First-principles data

Al3Ni2 (space group P-3m1), Al randomly substituted for Ni, 12.0 per 100 lattice sites, or 30% of the Ni sites by DFT-PBEsol (remark: many defects may have changed form on relaxing) → density 4.09 g/cm³, volume change from the perfect crystal with as many sites (uncertain by 0.5 points or more) 8.3 %
solid Al(C2H6Te)Cl3 (C2H6Te has SMILES C[Te]C), molecular crystal, space group Pbcm, 4 formula units per primitive cell by rev-vdW-DF2 → density 2.278 g/cm³, shortest lattice constant 6.219 Å, middle lattice constant 10.425 Å, longest lattice constant 13.090 Å, lowest optical phonon wavenumber at Γ 7 cm-1